Calculated properties

Sc2SeTe2, sheet
functional: HSE06 hybrid DFT
E_vac − E_VBM: 5.71 eV

GeSSe, two-dimensional (2D) nanosheet, +0.8% in-plane biaxial strain
functional: r2SCAN meta-GGA
remark: doubtful
E_vac − E_VBM: 6.08 eV

GaAsP2, two-dimensional (2D) nanosheet, -0.75% uniaxial strain along the shortest lattice vector
functional: DFT (PBE)
remark: doubtful
E_vac − E_VBM: 5.44 eV

GaP, sheet
functional: DFT (PBEsol)
E_vac − E_VBM: 5.39 eV

PbCl2, sheet
functional: PW91
E_vac − E_VBM: 7.49 eV

CdSeMoO6, two-dimensional (2D) nanosheet
functional: HSE06@PBE
E_vac − E_VBM: 9.67 eV

zinc(II) chloride, two-dimensional (2D) nanosheet, -1% in-plane biaxial strain
functional: PBE+D3(BJ)
E_vac − E_VBM: 7.87 eV

MoSe2, sheet, on the lattice of MoS2
functional: rSCAN
E_vac − E_VBM: 5.43 eV

platinum(IV) selenide, two-dimensional (2D) nanosheet
functional: r2SCAN meta-GGA
E_vac − E_VBM: 5.96 eV

WSSe, two-dimensional (2D) nanosheet, +1% in-plane biaxial strain
functional: HSE06 hybrid DFT
remark: doubtful
E_vac − E_VBM: 6.18 eV

GdYBr6, two-dimensional (2D) nanosheet
functional: DFT (PBE)
E_vac − E_VBM: 7.55 eV

Sn2SSe, sheet
functional: r2SCAN meta-GGA
remark: doubtful
E_vac − E_VBM: 4.58 eV

gallium monotelluride, two-dimensional (2D) nanosheet, fixed GaSe cell
functional: DFT (PBEsol)
E_vac − E_VBM: 4.31 eV

zirconium chloronitride, two-dimensional (2D) nanosheet, uniaxial strain of +0.75% in the sheet plane, transverse to the shortest primitive vector
functional: DFT-LDA
E_vac − E_VBM: 6.94 eV

MoS2, sheet, -1.2% biaxial strain in its plane
functional: HSE06@PBE
E_vac − E_VBM: 6.01 eV

SnPtTe4, two-dimensional (2D) nanosheet
functional: HSE06 hybrid DFT
E_vac − E_VBM: 5.24 eV